- Cl-modified α-Al2O3(0001) (O → 2 Cl, 5.1 nm⁻², from the bare surface), recoil ejection of AlCl from the surface, kick along the outward normal to the group fragment of 1 Al and 1 Cl as a whole with ligands that it shared with its neighbours, which has 2 Al-O, 2 Al-Cl and 1 Cl-Al bonds to the surface and whose Al lies 4.32 Å below the highest atom, 1.37 nm² cell at 0 K: DFT-r2SCAN mean Bader charge of the Al bonded to it (before the kick) 2.47 e, mean Bader charge of the Cl bonded to it (before the kick) -0.81 e, mean Bader charge of the O bonded to it (before the kick) -1.67 e